Calculated properties

According to HSE06 hybrid DFT, BaSi2P2ON6 (space group Pmn21, #31) has a calculated direct gap Eg^dir of 6.05 eV.

According to HSE06 hybrid DFT, PrAlH6 (space group R-3m) (remark: 4f levels left out) has a calculated direct gap Eg^dir of 3.86 eV.

According to HSE06 hybrid DFT, Ca2H3Br (space group P-3m1, #164) has a calculated direct gap Eg^dir of 2.84 eV.

At the r2SCAN+rVV10 level, InTlO2Cl2 (space group P21/m, #11) shows a calculated direct gap Eg^dir of 2.04 eV.

According to HSE06 hybrid DFT, Sn2Cs2O3 (space group I-4m2, #119) has a calculated direct gap Eg^dir of 2.49 eV.

According to HSE06 hybrid DFT, hafnon (hafnium silicate) has a calculated direct gap Eg^dir of 7.63 eV.

At the HSE06 hybrid DFT level, Ti2Pr2O5S2 (space group I4/mmm, #139) (remark: 4f levels left out) shows a calculated direct gap Eg^dir of 2.06 eV.

According to HSE06 hybrid DFT, CsCl-type barium selenide has a calculated direct gap Eg^dir of 2.25 eV. Experimentally, BaSe (phase not stated) has a smallest direct gap of 3.66 eV (2 K, at X).